Calculated properties

| Formula | System | Functional | Bader charge of one Hf atom 3.2 Å from the defect center [e] | Bader charge of one Hf atom 3.3 Å from the defect center [e] | Bader charge of one Hf atom 3.4 Å from the defect center [e] | Bader charge of one O atom 3.7 Å from the defect center [e] | Bader charge of one Hf atom 3.9 Å from the defect center [e] | Bader charge of one Hf atom 4.1 Å from the defect center [e] |
|---|---|---|---|---|---|---|---|---|
| monoclinic hafnium dioxide | silicon substitutional on hafnium paired with a copper interstitial defect, in the q = +3 charge state | r2SCAN | 2.66 | 2.65 | 2.67 | -1.36 | 2.64 | 2.67 |